Calculated properties

formula & system & functional & remark & average energy of the second-lowest Ti d state in the conduction band above the valence-band edge [eV] & E_min − E_VBM of the second-lowest Ti d level in the conduction band [eV] & upper band edge of the 2nd-lowest Ti d level in the CB above the VB edge [eV] & second-lowest CB Ti d level occupation [%] & Ti site projection of the second Ti d-derived level from the bottom of those in the conduction band [%] \\
\hline
silicon (space group Fd-3m) substitutionally doped with titanium to 7.7×10²⁰ atoms/cm³ (1.56 atomic percent) & neutral dopants in a periodic supercell, undoped r2SCAN lattice parameters, without SOC & HSE06 on r2SCAN geometries & not checked against measurements & 2.25 & 2.20 & 2.29 & 0.0 & 40 \\